Calculated properties

- pristine Mo(110), surface Mo atom (bonded to 10 Mo, and to I and Ti of the adsorbate; 0.1 Å above the adsorbate-free surface's top heavy atom; one of 2 alike) beside intact adsorbed TiI4, coverage 0.89 per nm²: RPBE ΔSCF on r²SCAN+rVV10 geometries (remark: its lab check passed, but had no case like this; partly dissociated, with a bond stretched by over 18%; at best metastable, as a reacted form is lower) binding energy of the Mo 3d5/2 photoemission line (zero at the Fermi level, calibrated using one measured line) 227.77 eV, XPS chemical shift of Mo 3d5/2 from the substrate component -0.12 eV